Simulation summary

| Compound | Symmetry | System | Functional | Remark | N(E) within ~0.2 eV of E$_{F}$ [states/eV per atom] |
|---|---|---|---|---|---|
| Rh3Sn4 | C2/m | - | r²SCAN | - | 0.446 |
| Sr$_{2}$PdAuIn$_{4}$ | Amm2, orthorhombic | (010) face, 6.8 Å thick layer | PBEsol | - | 0.618 |
| Ru$_{3}$PtNi$_{2}$ | Pmma, orthorhombic | (100) face, 3.7 Å thick layer | r²SCAN | doubtful | 1.488 |
| V4Co5 | I4/mmm | (110) surface, 10.7 Å film | GAM | - | 1.345 |